First-principles data

BaHfWN₄(100) slab [P2₁/m, no. 11], 10.8 Å film by DFT (r2SCAN) -> ionization potential 4.87 eV
InGaNSb [Pmn21], (100) surface, 9.6 Å film by DFT (r2SCAN) -> ionization potential 4.89 eV
BaAgSF(100) slab [P4/nmm, no. 129], 16.8 Å film by DFT (PBEsol) -> ionization potential 4.01 eV
SnPt3S8 [P2/m], sheet, 3 layers by HLE17 -> ionization potential 7.61 eV
TlCdInBr6 [P312], (11-20) surface, 14.0 Å film by DFT (r2SCAN) -> ionization potential 7.30 eV
cadmium bromide [P6₃mc, no. 186], two-dimensional (2D) nanosheet, 1 layer by vdW-DF-cx -> ionization potential 7.31 eV
Ca2ZrO4 [Pbam], (010) surface, 14.7 Å film by hybrid DFT (HSE06) -> ionization potential 5.80 eV
Ga₃B₂P₃Sb₂(112̄0) slab [R3m, no. 160], 7.5 Å film by DFT (r2SCAN) -> ionization potential 5.06 eV
AgNi₂GaF₈(010) slab [Cmmm, no. 65], 10.1 Å film by DFT (PBEsol) -> ionization potential 6.14 eV
LaSbO4 [C2/c], (001) surface, 8.2 Å film by optB88-vdW -> ionization potential 5.82 eV
bismuth telluride [R3m, no. 160], two-dimensional (2D) nanosheet, 2 layers by r²SCAN+D4 -> ionization potential 5.33 eV [lab value: Bi2Te3 (R-3m): ionisation energy 5.3 eV (photoemission threshold)]
MgCd4O5 [I4/mmm], (110) surface, 4.6 Å film by DFT (PBEsol) -> ionization potential 4.76 eV
Bi₂O₂BrI, neutral point defect Bi_{I} in a sheet, 24-atom cell by DFT (r2SCAN) (remark: doubtful) -> ionization potential 5.71 eV
AgZn₂BO₄(100) slab [I4̄2m, no. 121], 11.8 Å film by DFT (r2SCAN) -> ionization potential 6.63 eV
Ba2Si3O8 [P21/c], (001) surface, 13.9 Å film by DFT (r2SCAN) -> ionization potential 3.57 eV
cobalt phosphosulfide(001) slab [P2₁/c, no. 14], 13.3 Å film by vdW-DF3-opt1 -> ionization potential 5.17 eV
LuH₂Br [R3̄m, no. 166], two-dimensional (2D) nanosheet, 1 layer by rVV10 -> ionization potential 5.03 eV
InGa₂AlO₆(112̄0) slab [R3̄, no. 148], 5.2 Å film by r²SCAN+D4 -> ionization potential 7.38 eV
CaS₂O₆ [R3, no. 146], two-dimensional (2D) nanosheet, 2 layers by r²SCAN+D3(BJ) (remark: doubtful) -> ionization potential 8.54 eV
ordered Sn₀.₈Ge₀.₂Se(110) slab [I4, no. 79], 13.1 Å film by MVS -> ionization potential 4.30 eV
ordered Sn₀.₂₅Si₀.₂₅Ge₀.₅(110) slab [Imm2, no. 44], 3.9 Å film, hydrogen-capped by TASK -> ionization potential 5.88 eV
SrCuBiS₃(001) slab [P2₁/m, no. 11], 8.4 Å film by PBEsol+D3(BJ) -> ionization potential 4.63 eV
aluminum vanadate(001) slab [C2/m, no. 12], 12.1 Å film by BEEF-vdW -> ionization potential 7.33 eV
silver chloride(112̄0) slab [R3m, no. 160], 8.4 Å film by WC -> ionization potential 6.57 eV [lab value: AgCl (Fm-3m): ionisation energy 6 eV (photoemission threshold)]
Ag2HgBr4 [I-42m], (101) surface, 10.7 Å film by DFT (PBEsol) -> ionization potential 6.45 eV
NaBC [P63/mmc], (11-20) surface, 4.2 Å film by DFT-LDA -> ionization potential 3.49 eV
orthorhombic yttrium chromite(001) slab, 10.4 Å film by DFT (r2SCAN) (remark: not the ground state) -> ionization potential 4.60 eV
BaPtTeO₆(112̄0) slab [P312, no. 149], 5.3 Å film by DFT (r2SCAN) (remark: doubtful: the cells may differ in a second way, such as a distortion that only some of them made, so their differences needn't come from the stated change) -> ionization potential 6.14 eV
K2NiF4-type barium orthostannate(100) slab, 4.2 Å film by DFT (r2SCAN) -> ionization potential 4.29 eV
Hf2SnS6 [P-31m], sheet, 3 layers by rVV10 -> ionization potential 6.62 eV
Al2AsSb [Pmc21], (010) surface, 14.4 Å film by DFT (PBEsol) -> ionization potential 4.80 eV
Rb₂PdH₂(001) slab [I4/mmm, no. 139], 19.0 Å film by TASK -> ionization potential 1.20 eV